Computed values

| Formula | Symmetry | Theory | Result |
|---|---|---|---|
| NiPd2Cu | P4/mmm, no. 123 | DFT (r2SCAN) | L* 84; a* 1; CIELAB b* 5; chroma C* 5 |
| UCuSb2 | P2_1/m, no. 11 | DFT (r2SCAN) | principal component of the electric field gradient at the copper site -0.63 ×10²¹ V/m²; Cu-site field-gradient asymmetry parameter 0.49; Cu quadrupolar coupling magnitude 3.37 MHz; maximum copper nuclear quadrupole resonance (NQR) frequency 1.75 MHz |
| MoCrFe | Imma, no. 74 | DFT (r2SCAN) | average atomic basin volume of molybdenum from Bader analysis 15.4 Å3; average atomic basin volume of chromium from Bader analysis 10.9 Å3; average atomic basin volume of iron from Bader analysis 11.8 Å3 |
| ScPaGe2O8 | I-4m2 | r2SCAN shifted to the HSE06 gap | refractive index perpendicular to the c axis at 589 nm 1.98; nc(589 nm) 2.04 |